Computed values

Ca$_{2}$RhPd$_{3}$Sn$_{4}$ [P$\bar{4}$m2] | r2SCAN meta-GGA | bulk elastic modulus 86 GPa
Cs$_{2}$PuCl$_{4}$F$_{2}$ [C2/m] | r²SCAN+U | electric field gradient V$_{zz}$ at Cs 4.17 ×10²¹ V/m² | EFG asymmetry (Cs) 0.72 | abs(C$_{Q}$) for Cs 0.346 MHz | Cs NQR frequency ν$_{NQR}$ (highest line) 0.070 MHz | electric field gradient V$_{zz}$ at Cl 5.70 ×10²¹ V/m² | EFG asymmetry (Cl) 0.37
Ag$_{8}$SiTe$_{6}$ [Pmn2$_{1}$] | r²SCAN+rVV10 | m$_{e}$* (DOS) 0.25 m_0 | electron effective density of states (Nc) at 300 K 3.1e+18 per cm³ | E$_{CB2}$ − E$_{CB1}$ 0.24 eV | m$_{h}$* 1.2 m_0 | hole density-of-states effective mass 1.7 m_0 | effective density of states in the valence band at 300 K 5.5e+19 per cm³
BaSr$_{2}$IrO$_{6}$ [P2$_{1}$/c] | r2SCAN meta-GGA | abs(C$_{Q}$) for Sr 46.3 MHz | Sr NQR frequency ν$_{NQR}$ (highest line) 7.13 MHz
Cs8Ga11Cl [R-3c] | r2SCAN meta-GGA | modulus of rigidity 9.0 GPa | Young modulus 22.2 GPa | Poisson ratio (ν) 0.23 | theoretical density 4.21 g cm⁻³ | bulk modulus (K) 13.7 GPa | universal anisotropic index 0.13
HfRh6Ge3P [P-6m2] | r2SCAN meta-GGA | reflectance at 450 nm 50 % | reflectance at 550 nm 52 % | reflectance at 633 nm 52 % | reflectance at 650 nm 52 %
Zr$_{5}$Si$_{2}$Te$_{2}$ [Cmce] | r2SCAN meta-GGA | 4d-projected electron count per Zr site in the occupied bands 3.3 | E$_{F}$-referenced center of mass of the occupied Zr 4d partial DOS -2.23 eV | 3p-projected electron count per Si site in the occupied bands 2.9 | E$_{F}$-referenced center of mass of the occupied Si 3p partial DOS -3.33 eV | 5s-projected electron count per Te site in the occupied bands 1.6 | E$_{F}$-referenced center of mass of the occupied Te 5s partial DOS -12.73 eV
Hf$_{5}$Sn$_{2}$C$_{3}$ [R$\bar{3}$m] | r2SCAN meta-GGA | modulus of rigidity 112 GPa | Young modulus 273 GPa | Poisson ratio (ν) 0.22 | theoretical density 11.8 g cm⁻³ | bulk modulus (K) 162 GPa | universal anisotropic index 0.00
LaZrTiIr$_{2}$ [I$\bar{4}$m2] | r2SCAN meta-GGA | real part of the dielectric function at 633 nm -3.2 | imaginary permittivity ε″ at 633 nm 20
LaGaBiSb [C222$_{1}$] | HSE06 hybrid DFT | theoretical E$_{g}$ 0.00 eV
Ni$_{6}$OF$_{11}$ [P1] | HSE06 hybrid DFT | theoretical E$_{g}$ 2.98 eV
Ba3Cu2F12 [Pnnm] | r2SCAN meta-GGA | electric field gradient V$_{zz}$ at Cu -2.56 ×10²¹ V/m² | EFG asymmetry (Cu) 0.24 | abs(C$_{Q}$) for Cu 13.6 MHz | Cu NQR frequency ν$_{NQR}$ (highest line) 6.89 MHz